Computed values

## intermetallic LiAu2 (Cmmm, no. 65)
SevenNet-l3i5 (machine-learned potential) results
average volume per atom: 18 Å³ per atom